Calculated properties

r2SCAN gives Na2IrTeO6 (space group R3) an enthalpy of formation of -1.35 eV per atom.
PBE predicts that spinel CuV₂S₄ has a calculated E_gap of 0.00 eV. Experimentally, it has a band gap of 0 eV (spinel, a metal, no gap).
r2SCAN gives orthorhombic K₂BeS₂ (space group Ibam) a volumetric mass density of 2.14 g/cm³, an energy above the convex hull of competing phases of -44 meV atom⁻¹ and a crystal binding energy relative to isolated atoms of 3.62 eV per atom.
r2SCAN+rVV10 gives orthorhombic KFeBr₄ (space group Pnma) a volumetric mass density of 3.42 g/cm³, an energy above the convex hull of competing phases of 18 meV atom⁻¹ and a crystal binding energy relative to isolated atoms of 3.11 eV per atom.
r2SCAN gives monoclinic Li₅OsO₆ (space group C2/m) an energy liberated on incorporation of O₂ of 0.00 eV per molecule, an energy liberated on incorporation of CO₂ of 1.26 eV per molecule, a gravimetric O₂ uptake in the first step of 0.0 % and a gravimetric CO₂ uptake in the first step of 32.0 %.
PBE predicts that B2 LuAu has a calculated E_gap of 0.00 eV. As measured, it has a band gap of 0 eV (CsCl type, a metal, no gap).
HSE06 predicts that Hg3O2(TeO3) (space group P3m1) has a calculated E_gap of 1.47 eV.
r2SCAN gives cubic Ba₂PbThO₆ (space group Fm3̄m) a volumetric mass density of 7.77 g/cm³, an energy above the convex hull of competing phases of 52 meV atom⁻¹ and a crystal binding energy relative to isolated atoms of 5.75 eV per atom.
r2SCAN predicts that hexagonal CsSnAs (space group P6₃mc) has a net magnetic moment μ of 0.00 μB per atom.
r2SCAN+U predicts that Eu2RhIr (space group Amm2) has an energy of the trivalent state relative to the divalent state of 0.18 eV per ion and a (V_divalent − V_trivalent)/V_divalent of 16.6 %.
G₀W₀@r2SCAN predicts that orthorhombic P₂Se₂S (space group Cmc2₁) (start: r²SCAN) has a minimum direct band gap Eg (G0W0 on r2SCAN) of 2.15 eV and a difference between the direct and fundamental band gaps (G0W0 from r2SCAN) of 0.17 eV.
r2SCAN predicts that ThNiP (space group P63/mmc) has a volumetric mass density of 9.69 g/cm³, a crystal binding energy relative to isolated atoms of 5.96 eV per atom and a density of states at the Fermi energy of 0.769 per eV per atom.
r2SCAN+rVV10 gives MnAlSb2O6 (space group P-1) an energy gain of the FM state over the most stable alternative spin configuration of -10.4 meV per magnetic atom.
r2SCAN gives rhombohedral Ti₂MnFeCo₄ (space group R3m) an atomic volume of 12.5 Å3/atom.
r2SCAN predicts that ThRu2Sn (space group Fm-3m) has an atomic volume of 19.4 Å3/atom.
PET-OMat, harmonic, on a structure that the potential relaxed and DFT didn't gives rhombohedral Sr₃Ir₂O₉ (space group R32) a lowest zone-center optical phonon frequency (MLIP, imaginary shown as negative) of -97 cm^-1, a MLIP highest zone-center phonon frequency without the non-analytical correction of 727 cm^-1, a phonon ω_min over cell-doubling q (ML potential, < 0 if imaginary) of -82 cm^-1, a MLIP minimum phonon frequency ω_min (negative if imaginary, otherwise 0) of -97 cm^-1 and a highest phonon frequency from a machine-learned interatomic potential of 732 cm^-1.
r2SCAN gives hexagonal Sc₄CoC₂O (space group P6₃/mmc) (without spin polarization) an enthalpy of formation of -1.11 eV per atom.
r2SCAN gives monoclinic Gd₂CoGe₂ (space group C2/m) a net magnetic moment μ of 2.74 μB per atom.
r2SCAN gives tetragonal Hf₂N₂Te (space group I4/mmm) an atomic volume of 17.2 Å3/atom.
r2SCAN predicts that V5C2N3 (space group I4/mmm) has a shear modulus G of 190 GPa and an E-modulus of 468 GPa.
r2SCAN gives rhombohedral Mg₄VO₅ (space group R3̄m) an atomic volume of 9.4 Å3/atom.
PBEsol+DMFT at 600 K with a fixed double counting gives hexagonal La₂Co₂Cl (space group P6̄m2) a minimum of the magnetic-ion character at the VBM and at the CBM (DMFT, 0 if gapless or if the gap is set by a wide band) of 0.0 %.
r2SCAN gives Si(CN2)2 (space group Pn-3m) a calculated Eg^dir of 4.83 eV.
r2SCAN+rVV10 predicts that hexagonal RbZnSb (space group P6₃/mmc) has a shear modulus G of 21 GPa and an E-modulus of 50.9 GPa.
r2SCAN+rVV10 predicts that tetragonal Ta₃NiSe (space group P4/nmm) has an enthalpy of formation of -0.21 eV per atom.
DD-r2SCANH predicts that cubic Na₃Sc₂V₃O₁₂ (space group Ia3̄d) has a calculated E_gap of 6.00 eV.
r2SCAN+rVV10, Reuss's bound at 300 K predicts that LiVF3 (space group R32) has a bulk modulus in the Reuss approximation at T = 300 K from the r2SCAN meta-GGA of 68 GPa.
r2SCAN+U gives monoclinic VO₂ (space group Cm) a largest local moment of 0.97 Bohr magnetons, a net magnetization of 0.40 T and an energy gain of the FM state over the most stable alternative spin configuration of 41.3 meV per magnetic atom.
HSE06 with spin-orbit coupling predicts that monoclinic KAgBi₂O₄ (space group C2/m) has a calculated E_gap of 2.94 eV.
PBE0 gives Bi6MgZr6F44 (space group F-43m) an atomic volume of 18.8 Å3/atom.
r2SCAN gives Sc3Ni2CuAl3 (space group P-62m) an atomic volume of 15.9 Å3/atom.
HSEsol predicts that tetragonal Mg₃CdS₄ (space group I4̄2m) has a net magnetic moment μ of 0.00 μB per atom.